Calculated properties

the antiparallel AbbA BaaB stacking of bilayer GaSe-prototype InTe (site order: bottom to top, uppercase = anion) was studied in r²SCAN+rVV10, where its interlayer distance between facing atomic planes equals 3.428 Å, its rigid-layer shear (C) mode frequency equals 10.9 cm^-1 and its rigid-layer LBM frequency equals 20.1 cm^-1.